Calculated properties

Within PBEsol on rescaled RPBE geometries, B interstitial migration in Co (P63/mmc, no. 194) (ferromagnetic phase) (remark: the same calculation in RPBE missed its lab check on diffusivities) is found to have a diffusion barrier in the (001) plane without zero-point correction of 0.99 eV and a migration barrier for diffusion within the (001) plane (with zero-point energy from RPBE) of 0.96 eV.
Within DFT-r2SCAN, N interstitial migration in TiAl3 (I4/mmm, no. 139) (remark: not checked against measurements) is found to have a diffusion barrier in the (001) plane without zero-point correction of 1.46 eV and an energy barrier to diffusion parallel to the (001) plane including zero-point vibrational energy of 1.44 eV.
F interstitial migration in Ru2Al3 (I4/mmm, no. 139) was studied in PBEsol on rescaled r2SCAN geometries (remark: not checked against measurements; the barrier differs much at the rougher settings that chose the path), where its diffusion barrier in the (001) plane without zero-point correction equals 0.57 eV and its energy barrier to diffusion parallel to the (001) plane with zero-point vibrational energy from r2SCAN equals 0.57 eV.
H interstitial migration in Ti2AlN (P63/mmc, no. 194) was studied in DFT-r2SCAN (remark: not checked against measurements), where its diffusion barrier in the (001) plane without zero-point correction equals 0.41 eV and its energy barrier to diffusion parallel to the (001) plane including zero-point vibrational energy equals 0.42 eV.
C interstitial migration in Ti (P63/mmc, no. 194) was studied in DFT-r2SCAN (remark: this method missed its lab check on diffusivities), where its diffusion barrier in the (001) plane without zero-point correction equals 1.98 eV and its energy barrier to diffusion parallel to the (001) plane including zero-point vibrational energy equals 1.95 eV.
B migration by the interstitial mechanism in Ti2AlC (P63/mmc) was studied in RPBE on rescaled r2SCAN geometries (remark: not checked against measurements), where its diffusion barrier in the (001) plane without zero-point correction equals 0.98 eV and its energy barrier to diffusion parallel to the (001) plane with zero-point vibrational energy from r2SCAN equals 0.96 eV.
Cl interstitial migration in NiSi (Pnma, no. 62) (stable configuration: substitutional Cl on the Si sublattice plus the ejected Si atom) was studied in r2SCAN+rVV10 on rescaled r2SCAN geometries (remark: not checked against measurements; the small cell strains the interstitial, raising its energy; the small cell strains the saddle, raising its energy; an unconverged hop may be higher; a lower path may have been missed; reaching this path from the most stable site may cost more), where its diffusion barrier in the (001) plane without zero-point correction equals 1.66 eV and its energy barrier to diffusion parallel to the (001) plane with zero-point vibrational energy from r2SCAN equals 1.67 eV.
O migration by the interstitial mechanism in TiAlN2 (I41/amd) (at rest O takes a site of N and pushes that atom out) was studied in DFT-r2SCAN (remark: not checked against measurements; by separate channels that join only at a higher energy), where its diffusion barrier in the (001) plane without zero-point correction equals 2.34 eV and its energy barrier to diffusion parallel to the (001) plane including zero-point vibrational energy equals 2.33 eV.
Within PBEsol on rescaled r2SCAN geometries, F interstitial migration in Ta2N (P-31m, no. 162) (remark: not checked against measurements; reaching this path from the most stable site may cost more) is found to have a diffusion barrier in the (001) plane without zero-point correction of 0.83 eV and an energy barrier to diffusion parallel to the (001) plane with zero-point vibrational energy from r2SCAN of 0.79 eV.
Within PBEsol on rescaled r2SCAN geometries, O migration by the interstitial mechanism in Ni2Si (Pnma) (remark: not checked against measurements) is found to have a diffusion barrier in the (001) plane without zero-point correction of 1.25 eV and an energy barrier to diffusion parallel to the (001) plane with zero-point vibrational energy from r2SCAN of 1.26 eV.
Within DFT-r2SCAN, H interstitial migration in Ta2AlC (P63/mmc, no. 194) (remark: not checked against measurements) is found to have a diffusion barrier in the (001) plane without zero-point correction of 0.48 eV and an energy barrier to diffusion parallel to the (001) plane including zero-point vibrational energy of 0.50 eV.